DFT results

At the DFT (r2SCAN) level, orthorhombic PtTh (space group Cmcm) shows an average QTAIM atomic volume of Th of 22.1 Å3 and an average QTAIM atomic volume of Pt of 27.3 Å3.
According to DFT (r2SCAN), tetragonal In₄AuPt₃Sr₂ (space group P4̄m2) has an average QTAIM atomic volume of Sr of 19.9 Å3, an average QTAIM atomic volume of Pt of 29.8 Å3, an average QTAIM atomic volume of Au of 26.7 Å3 and an average QTAIM atomic volume of In of 20.8 Å3.
At the DFT (r2SCAN) level, trigonal Zn₂PbTl₃F₉ (space group P3̄m1) shows an average QTAIM atomic volume of Tl of 27.3 Å3, an average QTAIM atomic volume of Pb of 20.6 Å3, an average QTAIM atomic volume of Zn of 8.5 Å3 and an average QTAIM atomic volume of F of 13.9 Å3.
According to DFT (r2SCAN), rhombohedral MnCr₃Ta₂ (space group R3̄m) has an average QTAIM atomic volume of Ta of 15.4 Å3, an average QTAIM atomic volume of Cr of 12.7 Å3 and an average QTAIM atomic volume of Mn of 13.1 Å3.